First-principles data

compound  system  theory  remark  binding energy relative to 2 separated H interstitials 5.8 Å deep in amorphous InGaZn4O7 (positive for binding), with the Fermi level at the a-InGaZn4O7 midgap [eV]
V_O + 2 H near the a-HfO2/a-InGaZn4O7 interface  1.8 Å into the amorphous InGaZn4O7 from interface 1  r2SCAN meta-GGA  one site in one model; a lower structure may be missing; the passivant doesn't stay bonded at the defect; binding against interstitial H probably comes from the glass's unlike sites, not an attraction; not checked against measurements  0.79